| Compound | Space group | System | Functional | Remark | Result |
|---|---|---|---|---|---|
| Cr2MnZnF8 | C2/m | neutral Li interstitial, 24-atom cell | PBEsol+DMFT | not the ground state | largest lasting moment of a d shell in the paramagnet 4.922 μB; largest instantaneous moment of a d shell 4.929 μB |
| YZnAsO(11-20) slab | R-3m, no. 166 | d_slab = 9.8 Å | HISS | doubtful: it includes the strain energy of another functional's geometry | surface energy 0.9 J/m2 |